Computed values

Task: estimate the Boltzmann equation in PBEsol result for CuYS2 (P3m1, no. 156).
Answer: mean lattice thermal conductivity at 300 K by the Boltzmann equation in PBEsol 5.20 W/(m K)

Task: estimate the Boltzmann equation in PBEsol result for AgYS2 (P3m1, no. 156).
Answer: mean lattice thermal conductivity at 300 K by the Boltzmann equation in PBEsol 1.20 W/(m K)